## Dy3Sc2S7 in C2/m
phonons alone in r2SCAN, at 300 K results
mean free path of electrons at 300 K in r2SCAN, with any correction for spin-orbit coupling: 8.4 nm
phonon-limited resistivity at 300 K: 78.03 μΩ cm

## rhombohedral FeCoBi2O6 in R3, rhombohedral
r2SCAN results
shear modulus: 61 GPa
Young's modulus: 158 GPa